DFT results

| crystal | space group | system | functional | ε_static as supplied to AMSET | effective polar-optical-phonon (POP) energy [meV] |
|---|---|---|---|---|---|
| Cu2 Sc1 Te4 Y1 | P2/m | - | phonons at Γ and the response to a field (r2SCAN+rVV10) | 19.0 | 22 |
| Cd1 Cu2 Se2 Si1 Te2 | Fmm2 | - | phonons at Γ and the response to a field (r2SCAN+rVV10) | 12.2 | 20 |
| Ca1 Cd2 O3 | Immm | - | phonons at Γ and the response to a field (r2SCAN) | 16.1 | 61 |
| chalcopyrite BeSnAs2 | - | temperature: 900, bands: hse06, carriers: holes, doping: 19 | phonons at Γ and the response to a field (r2SCAN+rVV10) | 13.2 | 28 |
| Bi3 Ga1 S6 | Cmc2_1 | - | phonons at Γ and the response to a field (r2SCAN) | 76.3 | 23 |
| Bi2 S1 Se2 | Pnma | - | phonons at Γ and the response to a field (r2SCAN+rVV10) | 68.6 | 20 |
| As1 Br1 Ca2 | R-3m | - | phonons at Γ and the response to a field (r2SCAN+rVV10) | 11.9 | 25 |
| AgZnInSe3 | Cm | - | phonons at Γ and the response to a field (r2SCAN+rVV10) | 10.8 | 26 |